Calculations on the (11-21) surface of BaSrMn2O6 (P31m) with r²SCAN yield a specific surface energy of 1.20 J/m2.

Calculations on Na4Al3Ge3O12(NO2) (P-4) with r²SCAN yield a density of 2.81 g/cm3, an energy relative to the most stable decomposition products of 17 meV atom⁻¹ and an energy of cohesion of 5.05 eV/atom.

With r²SCAN, we obtain for FeRuGa6 (Cmmm) an elastic shear modulus of 72 GPa and an elastic modulus of 181 GPa.

Calculations on clinopyroxene CaZnGe2O6 (C2/c) with r²SCAN yield a bulk modulus of 108 GPa.

Calculations on Rb₃La₂AuS₄ (R3̄m) with r²SCAN yield a mean atomic volume of 32.4 A^3/atom.

Calculations on Ca₄BiI₅ (C2/m) with r²SCAN+rVV10 yield a bulk modulus of 20 GPa.

Calculations on the (310) surface plane of Ta₃Ga₂N (P4₁32) with r²SCAN yield a specific surface energy of 2.10 J/m2.

Calculations on the (10-10) surface of β-Li3N (P63/mmc) with r²SCAN yield an E_vac − E_VBM of 2.56 eV.